Calculated properties

PBEsol at r2SCAN's lattice predicts that the complex formed by a substitutional titanium impurity at the silicon site and a substitutional oxygen impurity at the carbon site in 4H-silicon carbide (#186) (4H, q = 0, Cs symmetry) (remark: the ground state's spin is unsure) has a mean distance from O to 2 Si neighbours (for the defect's O) of 1.707 Å. PBEsol at r2SCAN's lattice gives O on N's site next to P on Si's site in beta-Si3N4 (P63/m) (charge 0, Cs symmetry) a mean distance from O to 2 Si neighbours (for the defect's O) of 1.645 Å. RPBE at r2SCAN's lattice predicts that the complex formed by the oxygen interstitial and a substitutional selenium impurity in c-silicon (Cs-symmetric defect, net charge 0) has a mean distance from O to 2 Si neighbours (for the defect's O, 64-site cell, one k-point) of 1.637 Å.